Simulation summary

| Crystal | Space group | System | Theory | Remark | Result |
|---|---|---|---|---|---|
| ε-iron monosilicide | No. 198 | neutral Si-on-Fe antisite (SiFe), calculated in a cell of 32 atoms | GGA-PBE | - | net spin magnetisation per cell 2 μB; highest spin moment of any atom 0.426 μB |
| HfS4Sn | No. 164 | In atom occupying a Sn lattice site (InSn), substituted fraction x = 1/4 | PBE+D3(BJ) | doubtful: the moment doesn't fit the electron count, so bands are partly filled on this k-mesh | net spin magnetisation per cell 0.562 μB; highest spin moment of any atom 0.070 μB |
| Ba3Ti2O7 | Fmm2 | H substituting for O (site 3 of 3), 1 in 14 | GGA-PBE | doubtful: the moment doesn't fit the electron count, so bands are partly filled on this k-mesh | net spin magnetisation per cell 0.712 μB; highest spin moment of any atom 0.164 μB |
| 2H-molybdenum disulfide | - | neutral interstitial Mo (Mo_{i}), calculated in a cell of 24 atoms | vdW-DF-cx | doubtful | net spin magnetisation per cell 0.093 μB |